First-principles data

* rhombohedral PdCoOSe [R3m]: PBEsol lattice constant a 3.107 Å, unit-cell edge length c 19.82 Å, ρ 7.829 g cm⁻³, average nearest-neighbor distance 2.057 Å
* tetragonal InGa3N4 [P-4m2]: PBEsol (remark: without LO-TO splitting) maximum zone-center phonon frequency (no LO-TO splitting) 664 cm^-1
* hexagonal K5AuPAs [P63mc]: LDA lattice constant a 5.530 Å, unit-cell edge length c 18.59 Å, ρ 3.362 g cm⁻³, average nearest-neighbor distance 2.891 Å
* GaTe, sheet, +2% uniaxial strain in its plane, at right angles to a shortest lattice vector: PBEsol in-plane transverse strain -0.359 %
* monoclinic Ir2Cu3Al3 [C2/m]: r2SCAN (remark: doubtful) unit-cell edge length c 6.336 Å
* trigonal HfZrVTe6 [P3m1]: PBE+D3(BJ) ρ 7.484 g cm⁻³, average nearest-neighbor distance 2.817 Å, lattice constant a 3.795 Å, unit-cell edge length c 19.32 Å, mean distance d_avg of the 3 nearest atoms from the Te site 2.817 Å
* Zr5Ge3 [P63/mcm], +3% uniaxial strain along [0001], other dimensions held: PBE mean density of states in a window of roughly ±0.4 eV centred on E_F 0.566 states/eV per atom, stress along the uniaxial loading direction (positive for tension) 6.270 GPa
* cubic RuSi2 [Fm-3m]: PBEsol ρ 5.857 g cm⁻³, average nearest-neighbor distance 2.437 Å, lattice constant a 5.629 Å, mean distance d_avg of the 8 nearest atoms from the Ru site 2.437 Å
* GdIr3Ga7 [R-3c]: PBE+U largest atomic spin magnetic moment 6.910 μ_B
* rhombohedral NaYbTe2 [R-3m]: HSEsol (remark: 4f levels left out) computed direct gap E_g,dir 3.144 eV
* hexagonal W6AlSiC4 [P-6m2]: r2SCAN mean density of states in a window of roughly ±0.4 eV centred on E_F 0.574 states/eV per atom
* Mg2CdIn2SiO8 [Cm], -1.6% biaxial strain in the (001) plane: r2SCAN lattice constant a 17.06 Å, b-axis lattice constant 3.237 Å, unit-cell edge length c 6.029 Å, ρ 5.490 g cm⁻³, average nearest-neighbor distance 1.919 Å, shortest Si–neighbor distance in the first coordination shell 1.661 Å
* orthorhombic LaCoIn3Ga [Cmcm]: PBE heat of formation -0.3 eV/atom
* LiBiBr4, two-dimensional (2D) nanosheet, biaxially strained in plane by -0.5%: HSE06 IP 7.6 eV
* orthorhombic AsVTe4 [Cmmm], at a pressure of 0.5 GPa: PBE lattice constant a 9.183 Å, b-axis lattice constant 9.168 Å, unit-cell edge length c 4.224 Å, ρ 5.943 g cm⁻³, average nearest-neighbor distance 2.706 Å, mean distance d_avg of the 6 nearest atoms from the V site 2.686 Å
* Sr2HfRuO6 [I4/m]: WC volume 13 Å^3/atom
* In3Ga2P5 [I-4m2], +2.4% uniaxial strain along [100]: LDA volume 23 Å^3/atom
* trigonal Ga5Al5C6N2 [P3m1]: PET-OMat-S (machine-learned potential) elastic constant C44 90.13 GPa
* trigonal Mo2S3Te [P3m1]: PBE+D3(BJ) volume 19 Å^3/atom
* Sn3PbS2Se2, sheet, +4.5% biaxial strain in its plane: PBE (remark: doubtful) IP 4.8 eV
* trigonal Ti3Ta3Al2C4 [P-3m1]: PBEsol (remark: doubtful: it includes the strain energy of another functional's geometry) heat of formation -0.7 eV/atom
* hexagonal Na3Bi [P63/mmc]: PBE volume 30 Å^3/atom
* rhombohedral GdYP2 [R-3m]: r2SCAN (remark: doubtful: it includes the strain energy of another functional's geometry) heat of formation -1.8 eV/atom
* Ag4SeTe [Pc], at 1 GPa: PET-OMat-S (machine-learned potential) volume 22 Å^3/atom
* AlGa3O6 [R3]: PBE heat of formation -2.1 eV/atom
* orthorhombic Fe2BiAsO6 [Cmc21]: r2SCAN magnetization M 0.0 μ_B/atom
* Fe3Pt2Ni7 [Pmmm]: EAM (force field) polycrystalline shear modulus in the Voigt-Reuss-Hill approximation 60.95 GPa, Hill-averaged Young's modulus 164.3 GPa
* tetragonal K3TaO8 [I-42m], +0.8% biaxial strain parallel to (001): SCAN conduction-band effective mass 1.51 m₀
* monoclinic Mg3ZnCd2S3Se3 [Cm], uniaxially strained by +3% along [010], zero transverse strain: GLLB-SC conduction-band effective mass 0.21 m₀
* monoclinic CsH2PO4 [P21/m]: HSE06@PBE computed energy gap 6.9 eV
* orthorhombic BaSrNiO3 [Imm2]: CHGNet 0.3.0 (machine-learned potential) lowest zone-center optical phonon frequency (negative if imaginary) 72.88 cm^-1
* HfTiO4 [Pmc21], +1.5% biaxial strain in the (100) plane: r2SCAN volume 19 Å^3/atom